DFT results

According to r2SCAN + SOC, hole-type charge carriers in B-type yttria has a peak thermoelectric power factor per relaxation time at room temperature of 17 ×10¹⁰ W/(m K² s), a peak thermoelectric power factor per relaxation time at 600 K of 26 ×10¹⁰ W/(m K² s) and a peak thermoelectric power factor per relaxation time at 900 K of 27 ×10¹⁰ W/(m K² s).
At the r2SCAN + SOC level, hole-type charge carriers in Cs2SiS3 (space group C2/m) (remark: The holes are so heavy that they may hop rather than move in bands, which the calculation assumes) shows a peak thermoelectric power factor per relaxation time at room temperature of 6.1 ×10¹⁰ W/(m K² s), a peak thermoelectric power factor per relaxation time at 600 K of 6.7 ×10¹⁰ W/(m K² s) and a peak thermoelectric power factor per relaxation time at 900 K of 7.3 ×10¹⁰ W/(m K² s).
At the r2SCAN + SOC level, conduction electrons in Ca3SeO6 (space group R-3) shows a peak thermoelectric power factor per relaxation time at room temperature of 3.7 ×10¹⁰ W/(m K² s), a peak thermoelectric power factor per relaxation time at 600 K of 10 ×10¹⁰ W/(m K² s) and a peak thermoelectric power factor per relaxation time at 900 K of 16 ×10¹⁰ W/(m K² s).
According to HSE06 + SOC, conduction electrons in ZnGaAlTe2Se2 (space group P1) has a peak thermoelectric power factor per relaxation time at room temperature of 7.5 ×10¹⁰ W/(m K² s), a peak thermoelectric power factor per relaxation time at 600 K of 24 ×10¹⁰ W/(m K² s) and a peak thermoelectric power factor per relaxation time at 900 K of 44 ×10¹⁰ W/(m K² s).
According to HSE06 + SOC, conduction electrons in calcium yttrium telluride (CaY2Te4) (space group P2/m) has a peak relaxation-time-normalized power factor at room temperature with S at least 100 μV K⁻¹ in absolute value of 6.3 ×10¹⁰ W/(m K² s) and a peak relaxation-time-normalized power factor at 600 K with S at least 100 μV K⁻¹ in absolute value of 27 ×10¹⁰ W/(m K² s).
At the r2SCAN + SOC level, electrons in Cu2ZnSnTe3Se (space group Cm) (remark: The undoped crystal's own electrons and holes change the coefficient by 10 μV/K or more up to 10¹⁹ per cm³ at 300 K, up to 10²⁰ at 600 K and up to 10²⁰ at 900 K, and the second set's often at heavier doping and lower temperature too. Those values, of which some even have their sign reversed, hang on the overlap, and on giving electrons and holes the same relaxation time. r2SCAN can close a real gap. HSE06 gives these bands a gap of 0.27 eV) shows a peak thermoelectric power factor per relaxation time at room temperature of 2.8 ×10¹⁰ W/(m K² s), a peak thermoelectric power factor per relaxation time at 600 K of 10 ×10¹⁰ W/(m K² s) and a peak thermoelectric power factor per relaxation time at 900 K of 19 ×10¹⁰ W/(m K² s).
According to r2SCAN + SOC, conduction electrons in BaSrNF (space group R3m) has a peak thermoelectric power factor per relaxation time at room temperature of 14 ×10¹⁰ W/(m K² s), a peak thermoelectric power factor per relaxation time at 600 K of 41 ×10¹⁰ W/(m K² s) and a peak thermoelectric power factor per relaxation time at 900 K of 72 ×10¹⁰ W/(m K² s).
At the r2SCAN + SOC level, conduction electrons in AgCuHgGeS4 (space group I-4) (remark: The undoped crystal's own electrons and holes change the coefficient by 10 μV/K or more up to 10¹⁸ per cm³ at 600 K and up to 10¹⁹ at 900 K, and the second set's often at heavier doping and lower temperature too. Those values hang on the gap, and on giving electrons and holes the same relaxation time. r2SCAN usually makes a gap too narrow. HSE06 gives these bands a gap of 1.03 eV) shows a peak thermoelectric power factor per relaxation time at room temperature of 1.0 ×10¹⁰ W/(m K² s), a peak thermoelectric power factor per relaxation time at 600 K of 4.8 ×10¹⁰ W/(m K² s) and a peak thermoelectric power factor per relaxation time at 900 K of 13 ×10¹⁰ W/(m K² s).